Calculated properties

tetragonal AlAu2BaSn [P4/nmm, tetragonal]; DFT-PBEsol; near-Fermi-level density of states (DOS, window half-width ≈ 0.4 eV) 0.478 states/eV per atom
Zr4TaN4 [I4/m], (001) surface, 4.6 Å film; optPBE-vdW; near-Fermi-level density of states (DOS, window half-width ≈ 0.2 eV) 0.513 states/eV per atom
cubic AuLaYZn [F-43m, cubic], neutral lanthanum-on-gold antisite defect (La_Au), 32 atoms per supercell; HSE12s; near-Fermi-level density of states (DOS, window half-width ≈ 0.4 eV) 0.713 states/eV per atom
monoclinic C4Ge3Si [Cm, monoclinic]; PET-MAD-S 1.6+D3(BJ) (machine-learned potential); V/N 11.4 Å³/atom